DFT results

Co-Pd-Ni compound CoPdNi [P3m1]
functional: LDA
remark: doubtful: it includes the strain energy of another functional's geometry
formation energy per atom: 0.1 eV per atom